compound	symmetry	system	theory	remark	transverse orbital magnetoresistance Δρ/ρ at Bλ = 100 T nm (averaged over three axes) [%]	transverse orbital magnetoresistance Δρ/ρ at Bλ = 1000 T nm (averaged over three axes) [%]	longitudinal orbital MR (three-axis average, field × mean free path = 100 T nm) [%]	longitudinal orbital MR (three-axis average, field × mean free path = 1000 T nm) [%]
monoclinic Ir2Al9	P21/c	r2SCAN structure, axes a < b < c	PBEsol + Boltzmann transport with a constant mean free path	not checked against measurements	2.8	59	1.5	27
ZrPtAl	P-62m	r2SCAN structure	r2SCAN+SOC + Boltzmann transport with a constant mean free path	not checked against measurements	1.1	35	0.47	13
Cu2Cd Laves phase	P63/mmc	r2SCAN structure	LAK + Boltzmann transport with a constant mean free path	not checked against measurements	4.3	72	2.3	33
orthorhombic La3Tl5	Cmcm	r2SCAN structure, axes b < a < c	r2SCAN + Boltzmann transport with a constant mean free path	not checked against measurements	4.6	89	2.0	26
orthorhombic MoP2	Cmc21	r2SCAN structure, axes a < c < b	r2SCAN + Boltzmann transport with a constant mean free path	not checked against measurements	0.47	27	0.072	3.8
hexagonal NiPdSi	P-62m	r2SCAN structure	PBEsol + Boltzmann transport with a constant mean free path	not checked against measurements	1.3	47	0.43	11
Nb2SnC MAX phase	P63/mmc	r2SCAN structure	r2SCAN + Boltzmann transport with a constant mean free path	not checked against measurements	0.67	24	0.23	6.8
cubic PdAsSe	P213	r2SCAN structure	r2SCAN + Boltzmann transport with a constant mean free path	not checked against measurements	1.6	44	0.55	13
tetragonal Cr5B3	I4/mcm	r2SCAN structure	PBEsol + Boltzmann transport with a constant mean free path	not checked against measurements	4.5	68	2.7	32
orthorhombic YNiGe	Pnma	r2SCAN structure, axes b < a < c	LAK + Boltzmann transport with a constant mean free path	not checked against measurements	2.2	46	1.3	22
L12 MgAg3	Pm-3m	r2SCAN structure	HSE06 + Boltzmann transport with a constant mean free path	not checked against measurements	2.4	40	0.97	13
monoclinic Pd5Bi2	C2/m	r2SCAN structure, axes b < c < a	HSE06 + Boltzmann transport with a constant mean free path	not checked against measurements	3.8	75	2.3	34
Ti3Pt5	Ibam	r2SCAN structure, axes a < c < b	r2SCAN + Boltzmann transport with a constant mean free path	not checked against measurements	2.4	56	1.3	21
Pd3Pb	Pm-3m	r2SCAN structure	HSE06 + Boltzmann transport with a constant mean free path	not checked against measurements	2.6	110	1.2	14
orthorhombic Ba3Sn5	Cmcm	r2SCAN structure, axes b < a < c	r2SCAN + Boltzmann transport with a constant mean free path	not checked against measurements	2.8	77	1.5	28
TiP-type HfP	P63/mmc	r2SCAN structure	PBEsol + Boltzmann transport with a constant mean free path	not checked against measurements	4.2	110	2.4	39
orthorhombic SrZn2	Imma	r2SCAN structure, axes a < c < b	HSE06 + Boltzmann transport with a constant mean free path	not checked against measurements	3.0	69	1.8	24
YPdTl	P-62m	r2SCAN structure	r2SCAN+SOC + Boltzmann transport with a constant mean free path	not checked against measurements	2.8	65	1.0	18
9R Li	R-3m	r2SCAN structure	HSE06 + Boltzmann transport with a constant mean free path	not checked against measurements	0.90	14	0.058	1.3
CoZn13	C2/m	r2SCAN structure, axes c < b < a	r2SCAN + Boltzmann transport with a constant mean free path	not checked against measurements	2.7	52	1.3	22
BaRh2Si2	P21/c	r2SCAN structure, axes b < c < a	r2SCAN + Boltzmann transport with a constant mean free path	not checked against measurements	2.1	71	1.0	21
cubic PtSbS	P213	r2SCAN structure	r2SCAN + Boltzmann transport with a constant mean free path	not checked against measurements	1.8	58	0.59	15
tetragonal Mg2Ir5B2As	P4/mbm	r2SCAN structure	PBEsol + Boltzmann transport with a constant mean free path	not checked against measurements	4.8	77	3.5	44
monoclinic W2As3	C2/m	r2SCAN structure, axes b < c < a	PBEsol + Boltzmann transport with a constant mean free path	not checked against measurements	2.3	79	1.2	31
tetragonal LaPd2Sb2	P4/nmm	r2SCAN structure	PBEsol + Boltzmann transport with a constant mean free path	not checked against measurements	4.0	78	1.8	21
D0a MoNi3	-	r2SCAN structure, axes a < c < b	LAK + Boltzmann transport with a constant mean free path	not checked against measurements	0.92	29	0.40	13
tetragonal LaMgSi2	I41/amd	r2SCAN structure	LAK + Boltzmann transport with a constant mean free path	not checked against measurements	3.5	69	1.2	15
monoclinic WAl4	Cm	r2SCAN structure, axes c < a < b	r2SCAN+SOC + Boltzmann transport with a constant mean free path	not checked against measurements	1.2	42	0.38	13
hexagonal BaCuBi	P63/mmc	r2SCAN structure	r2SCAN + Boltzmann transport with a constant mean free path	not checked against measurements; without dispersion, so weakly bound layers or chains may lie too far apart; its Fermi surface is small, so slight doping could change this greatly; it has a gap, or nearly one, in some functional, so may be no metal	6.9	330	0.13	1.3
hexagonal ZrPtGa	P-62c	r2SCAN structure	PBEsol + Boltzmann transport with a constant mean free path	not checked against measurements	1.8	61	0.86	25
orthorhombic Ba	Cmcm	r2SCAN structure, axes a < c < b	r2SCAN+SOC + Boltzmann transport with a constant mean free path	not checked against measurements; the structure isn't fully relaxed; the lattice has imaginary phonons at 295 K in one or more functionals	2.0	70	0.45	11
orthorhombic CaPtSi	Pnma	r2SCAN structure, axes b < a < c	HSE06 + Boltzmann transport with a constant mean free path	not checked against measurements	1.7	37	0.76	17